## CoZnSr3O6(100) slab [C2/c, #15], O-terminated, with SrZn beneath, from the bulk band edges
r2SCAN+U results
ionisation energy: 5.26 eV

## ScGaO3 [P63cm], (21-30) surface, ending in half a plane of O over 0.5 Ga (out of ScGaO), half a plane of O, ScGa0.5O2 (out of ScGaO3) and ScGaO3, from the bulk band edges
r2SCAN results
ionisation energy: 6.66 eV

## 9R-NiCsF3(01-12) slab, terminated by a half layer of F, with Cs beneath, from the bulk band edges
r2SCAN+U results
ionisation energy: 6.65 eV

## C8H7NdO9 [P-1], (010) surface, ending in Nd over HO3, from the bulk band edges
r2SCAN+rVV10 results
remark: 4f levels left out
ionisation energy: 6.04 eV

## ZnPdPt2O6 [Cmmm], (010) surface, ending in half a plane of ZnPd over 2 O, from the bulk band edges
HSE06 results
ionisation energy: 4.08 eV

## HfSr6O8(100) slab [Fm-3m, #225], O-terminated, with Sr4O2 beneath, from the bulk band edges
HSE06 results
ionisation energy: 4.81 eV

## Ti2FeNiSb2 [R3m], (0001) surface, ending in Ti over Fe, from the bulk band edges
HSE06 results
ionisation energy: 3.94 eV

## AlInCu2Te4(101) slab [I-4, #82], Te-terminated, with Al beneath, from the bulk band edges
r2SCAN+rVV10 results
ionisation energy: 4.98 eV

## perovskite CuSeO3(001) slab, O-terminated, with 2 O beneath, from the bulk band edges
HSE06 results
ionisation energy: 6.98 eV

## GaAgTeS(010) slab [Cc, #9], Ag-terminated, with Te beneath, from the bulk band edges
r2SCAN+rVV10 results
ionisation energy: 5.42 eV

## BaMo2P4O14(010) slab [C2/c, #15], terminated by 2 O (out of 6 O), with a half layer of Ba, 2 P, 4 O (out of 6 O) and 2 O beneath, from the bulk band edges
r2SCAN+U results
ionisation energy: 5.38 eV

## AlInCu2SeS3(010) slab [P1, #1], Se-terminated, with In beneath, from the bulk band edges
r2SCAN results
ionisation energy: 5.26 eV

## Ca2SeS(10-17) slab [R-3m, #166], terminated by a half layer of S, with Ca beneath, from the bulk band edges
HSE06 results
ionisation energy: 5.59 eV

## YAB (YAl3B4O12), (11-23) surface, O-terminated, with a half layer of O, Y (out of YO), a half layer of B, a half layer of O, a half layer of O, AlBO (out of Al2BO), O (out of 3 O) and O beneath, from the bulk band edges
HSE06 results
ionisation energy: 8.37 eV

## Ba3Si6O9N4(10-10) slab [P3, #143], Si-terminated, with N beneath, from the bulk band edges
HSE06 results
ionisation energy: 6.59 eV

## Ba2YInSe5 [Cmc21], (100) surface, ending in Ba2YInSe5 over Ba2YInSe5, from the bulk band edges
HSE06 results
ionisation energy: 5.36 eV

## SrBa2TeO6(11-1) slab [C2/m, #12], O-terminated, with 2 Ba beneath, from the bulk band edges
r2SCAN results
ionisation energy: 4.47 eV

## ScMnBa2S5(010) slab [Cmc2_1, #36], S-terminated, with S and Mn beneath, from the bulk band edges
HSE06 results
ionisation energy: 5.90 eV

## YKGeS4(10-1) slab [P2_1, #4], Y-terminated, with S beneath, from the bulk band edges
HSE06 results
ionisation energy: 5.94 eV

## Bi2HoO4Br(102) slab [P4/mmm, #123], O-terminated, with O and Bi beneath, from the bulk band edges
r2SCAN results
remark: 4f levels left out
ionisation energy: 5.96 eV

## CdMg2SeS2(310) slab [Cmc2_1, #36], MgCdSeS-terminated, with MgS beneath, from the bulk band edges
r2SCAN+rVV10 results
ionisation energy: 6.67 eV

## AgYSe2(001) slab [P2_12_12_1, #19], Se-terminated, with YAg, Se and Se beneath, from the bulk band edges
r2SCAN results
ionisation energy: 5.93 eV

## Ce(HCO2)3(11-20) slab [R3m, #160], O-terminated, with H, C and O beneath, from the bulk band edges
r2SCAN+U results
ionisation energy: 4.87 eV

## Ba3Y2WO9 [P-3m1], (01-11) surface, ending in Y2WO6 over O, from the bulk band edges
HSE06 results
ionisation energy: 5.53 eV

## PbSnTe2 [R-3m], (10-11) surface, ending in half a plane of Pb over Te, from the bulk band edges
r2SCAN+rVV10 results
ionisation energy: 4.22 eV

## Ti2PbO6(001) slab [C2/m, #12], O-terminated, with Pb beneath, from the bulk band edges
r2SCAN results
ionisation energy: 7.33 eV

## CsLa(SO4)2 [P21/c], (100) surface, ending in Cs over 2 O, from the bulk band edges
HSE06 results
ionisation energy: 6.80 eV

## WRb2S4(101) slab [Pnma, #62], Rb-terminated, with 2 S and S beneath, from the bulk band edges
HSE06 results
ionisation energy: 5.53 eV

## GaNi2Ti2Sb(112) slab [I-42d, #122], GaSb-terminated, with 2 Ni beneath, from the bulk band edges
r2SCAN results
ionisation energy: 5.03 eV

## BaBePO4F(010) slab [Cc, #9], O-terminated, with O beneath, from the bulk band edges
r2SCAN results
ionisation energy: 7.65 eV

## La2SiO4Se(100) slab [Pbcm, #57], Se-terminated, with La beneath, from the bulk band edges
r2SCAN results
ionisation energy: 5.69 eV

## LaCu7O12 [Im-3], (100) surface, ending in half a plane of O over LaCu3O4, from the bulk band edges
HSE06 results
ionisation energy: 6.67 eV